Computed values

* LuWN2 [P-1], temperature: 300, grain: 20: r2SCAN+rVV10 lattice thermal conductivity along c at 300 K by the Boltzmann equation in r2SCAN 14.23 W/(m K)
* Si2TeSe [Pm]: r2SCAN+rVV10 mean absorption of a small sphere in water from 400 to 700 nm 10.3 μm² per μm³